Simulation summary

Crystal; System; Functional; Remark; Result
Ru (0001), bare; reaction H2 → H* + H*, A = 1.01 nm², P = 10 Pa; transition-state theory on optB88-vdW//r²SCAN+rVV10; "r2SCAN+rVV10 missed its lab check on barriers; assumes that the H is carried off; the adsorbed molecule has a nearly broken bond"; "log₁₀ of the net reaction rate per surface site (s⁻¹) at 150 °C, side reactions ignored 5.3; log₁₀ of the net reaction rate per surface site (s⁻¹) at 250 °C, side reactions ignored 5.2; log₁₀ of the net reaction rate per surface site (s⁻¹) at 350 °C, side reactions ignored 5.2; log₁₀ of the net reaction rate per surface site (s⁻¹) at 450 °C, side reactions ignored 5.1"
amorphous Si3N4 with 4.3 NH2 and 4.3 NH per 100 Å² of surface; "reaction N-H* + HfCp2Cl2 → N-Hf(C5H5)2Cl* + HCl (HfCp2Cl2 = dichlorobis(cyclopentadienyl)hafnium) at a full inhibitor layer of acetic acid (bound by AcOH + NH2* → C2H3O2* + NH3; 4.3 per nm²), less one molecule per cell,, A = 1.16 nm², P = 10 Pa"; transition-state theory on ωB97M-V//r²SCAN+rVV10; "not checked against measurements; a spectator ligand has slipped on or left its metal; its edge-sharing tetrahedra may be unusually reactive; one patch of a glass that a learned potential made; the slab has a lower form; with estimated vibrations"; "log₁₀ of the net reaction rate per surface site (s⁻¹) at 150 °C, side reactions ignored -24.6; log₁₀ of the net reaction rate per surface site (s⁻¹) at 250 °C, side reactions ignored -20.3; log₁₀ of the net reaction rate per surface site (s⁻¹) at 350 °C, side reactions ignored -17.4"